DFT results

1. Ti2Ta2NbRu5 (space group P4/mmm), (101) surface, 12.0 Å film: MACE-MPA-0 (machine-learned potential) E_surf 2.5 J m-2
2. Ni5Al3 (space group Pbam, no. 55): BLYP (remark: doubtful: it includes the strain energy of another functional's geometry) ΔHf -0.5 eV/atom
3. Al2AsSb (space group Pm), Si substituting for Al (site 1 of 6), 1 in 12: PET-OMAD-S (machine-learned potential) substitution energy 0.9 eV
4. V2MoIr (space group Fm-3m, no. 225), Ni_Ir, site fraction 1/8: r²SCAN DOS within ~0.4 eV of EF 0.941 states/eV per atom, DOS spin polarization near EF 32.28 %, M_tot per cell 6.038 μ_B, highest spin moment of any atom 0.892 μ_B
5. wolframite-type InVO4 (space group P2/c), Ni substituting for In, 1 in 4: r²SCAN substitution energy 3.1 eV
6. In2Al3P3Sb2 (space group R3m, no. 160), Mg_In (next to 1 P and 3 Sb), site fraction 1/8: r2SCAN+D3(BJ)-ATM (remark: doubtful: the moment doesn't fit the electron count, so bands are partly filled on this k-mesh) calculated gap between the highest occupied and lowest unoccupied levels 0.000 eV
7. Pb8S5SeTe2 (space group P2/m, no. 10), V_Pb⁰ (next to 3 S, 2 Se and 1 Te), relative to the pure elements, supercell of 32 atoms: PET-OMat-S (machine-learned potential) formation energy 1.7 eV
8. Ti3TaC (space group C2/m, no. 12), O_C, site fraction 1/6: PBEsol DOS within ~0.4 eV of EF 1.020 states/eV per atom
9. SrPd2Ga5 (space group Immm), Ba substituting for Sr, 1 in 4: r2SCAN+SOC DOS within ~0.4 eV of EF 0.301 states/eV per atom
10. PtCu2Al2 (space group P3m1), neutral Cu-on-Al antisite (9-fold site), 30-atom cell, from the pure elements: HSE06 (remark: doubtful: it includes the strain energy of another functional's geometry) formation energy 1.1 eV
11. In3Bi3S8 (space group R-3m): PBEsol ΔHf -0.4 eV/atom
12. CsRbInBiI6 (space group R3, no. 146): MACE-MPA-0 (machine-learned potential) elastic Debye temperature θD 92.15 K
13. La3Co2Si2N3 (space group I4/mmm, no. 139), (100) slab, t_film = 7.5 Å: PBEsol E_surf 1.7 J m-2
14. Ti2CF2 MXene, two-dimensional structure, 2 monolayers: r2SCAN+D3(BJ) WF 4.6 eV
15. MgLa2GeO6 (space group R-3), Sn substituting for Mg, 1 in 4: HSE06 substitution energy 6.9 eV
16. NbV2C2 (space group R-3m), neutral V vacancy, 35-atom cell, from the pure elements: rev-vdW-DF2 (remark: doubtful: it includes the strain energy of another functional's geometry) formation energy 4.0 eV